r2SCAN gives Pt migration by the vacancy mechanism in NbN [P-6m2] (on N's site, paired with a vacancy of N, rich limits set by the pure elements or spontaneous vacancies, ignoring other compounds) (remark: this method missed its lab check; diffusion in real samples may be far faster) an activation energy of diffusion with equilibrium vacancies (Nb-rich) of 4.97 eV and an activation energy of diffusion with equilibrium vacancies (N-rich) of 7.63 eV.

r2SCAN gives Ti migration by the vacancy mechanism in Ni3Si [Pm-3m] (on Ni's site, paired with a vacancy of Ni, rich limits set by the pure elements or spontaneous vacancies, ignoring other compounds) (remark: this method missed its lab check; an upper bound; diffusion in real samples may be far faster) an activation energy of diffusion with equilibrium vacancies (Ni-rich) of 2.54 eV and an activation energy of diffusion with equilibrium vacancies (Si-rich) of 1.96 eV.

optB86b-vdW on r2SCAN geometries predicts that Na diffusion via vacancies in NiSi₂ [Fm3̄m] (Si-substitutional, in a pair with V_Si, rich limits at Δμi = 0 or zero vacancy formation energy, whichever is reached first, without other compounds) (remark: the same calculation in r2SCAN missed its lab check; diffusion in real samples may be far faster) has an activation energy of diffusion with equilibrium vacancies (Ni-rich) of 1.31 eV and an activation energy of diffusion with equilibrium vacancies (Si-rich) of 1.80 eV.

RPBE on r2SCAN geometries predicts that Ga diffusion via vacancies in ZrSi₂ [Cmcm] (substitutional on the Si site, bound to V_Si, lattice parameters c < a < b, chemical-potential bounds set by elemental phases or spontaneous vacancies, no competing compounds) (remark: the same calculation in r2SCAN missed its lab check; diffusion in real samples may be far faster) has an activation energy of diffusion with equilibrium vacancies (Zr-rich) of 1.22 eV and an activation energy of diffusion with equilibrium vacancies (Si-rich) of 2.05 eV.

PBEsol on r2SCAN geometries predicts that Co diffusion via vacancies in Mo₃Si [Pm3̄n] (Mo-substitutional, in a pair with V_Mo, rich limits at Δμi = 0 or zero vacancy formation energy, whichever is reached first, without other compounds) (remark: the same calculation in r2SCAN missed its lab check; an upper bound; diffusion in real samples may be far faster) has an activation energy of diffusion with equilibrium vacancies (Mo-rich) of 4.17 eV and an activation energy of diffusion with equilibrium vacancies (Si-rich) of 3.68 eV.

PBEsol on r2SCAN geometries gives Ga diffusion via vacancies in OsAl [Pm3̄m] (Al-substitutional, in a pair with V_Al, rich limits at Δμi = 0 or zero vacancy formation energy, whichever is reached first, without other compounds) (remark: the same calculation in r2SCAN missed its lab check; an upper bound; diffusion in real samples may be far faster) an activation energy of diffusion with equilibrium vacancies (Os-rich) of 5.99 eV and an activation energy of diffusion with equilibrium vacancies (Al-rich) of 6.69 eV.

PBEsol on r2SCAN geometries gives Cu diffusion via vacancies in RhSi [Pnma] (substitutional on the Si site, paired with a Si vacancy, b < a < c setting, chemical potentials limited by the elemental phases or spontaneous vacancy formation, competing compounds neglected) (remark: the same calculation in r2SCAN missed its lab check; diffusion in real samples may be far faster) an activation energy of diffusion with equilibrium vacancies (Rh-rich) of 1.91 eV and an activation energy of diffusion with equilibrium vacancies (Si-rich) of 3.68 eV.

PBEsol on r2SCAN geometries gives In migration by the vacancy mechanism in RuSi [Pm-3m] (on Ru's site, paired with a vacancy of Ru, rich limits set by the pure elements or spontaneous vacancies, ignoring other compounds) (remark: the same calculation in r2SCAN missed its lab check; may not be converged with the cell's size; diffusion in real samples may be far faster) an activation energy of diffusion with equilibrium vacancies (Ru-rich) of 4.69 eV and an activation energy of diffusion with equilibrium vacancies (Si-rich) of 3.77 eV.

r2SCAN gives Na diffusion via vacancies in Ni₂Al₃ [P3̄m1] (Al-substitutional, in a pair with V_Al, rich limits at Δμi = 0 or zero vacancy formation energy, whichever is reached first, without other compounds) (remark: this method missed its lab check; an upper bound; diffusion in real samples may be far faster) an activation energy of diffusion with equilibrium vacancies (Ni-rich) of 2.92 eV and an activation energy of diffusion with equilibrium vacancies (Al-rich) of 3.98 eV.

PBEsol on r2SCAN geometries gives Sb migration by the vacancy mechanism in WC [P-6m2] (on C's site, paired with a vacancy of C, rich limits set by the pure elements or spontaneous vacancies, ignoring other compounds) (remark: the same calculation in r2SCAN missed its lab check; diffusion in real samples may be far faster) an activation energy of diffusion with equilibrium vacancies (W-rich) of 5.92 eV and an activation energy of diffusion with equilibrium vacancies (C-rich) of 6.41 eV.

RPBE on r2SCAN geometries predicts that Fe diffusion via vacancies in ZrC [Fm3̄m] (C-substitutional, in a pair with V_C, rich limits at Δμi = 0 or zero vacancy formation energy, whichever is reached first, without other compounds) (remark: the same calculation in r2SCAN missed its lab check; diffusion in real samples may be far faster) has an activation energy of diffusion with equilibrium vacancies (Zr-rich) of 1.71 eV and an activation energy of diffusion with equilibrium vacancies (C-rich) of 2.59 eV.

RPBE on r2SCAN geometries gives Ca migration by the vacancy mechanism in RuTi [Pm-3m] (starting from Ca on Ru's site and a vacancy of Ru, whose lowest pair has Ca moved to Ti's site, rich limits set by the pure elements or spontaneous vacancies, ignoring other compounds) (remark: the same calculation in r2SCAN missed its lab check; a structure wasn't relaxed in its final electronic state; may not be converged with the cell's size; an upper bound; diffusion in real samples may be far faster) an activation energy of diffusion with equilibrium vacancies (Ru-rich) of 6.10 eV and an activation energy of diffusion with equilibrium vacancies (Ti-rich) of 4.62 eV.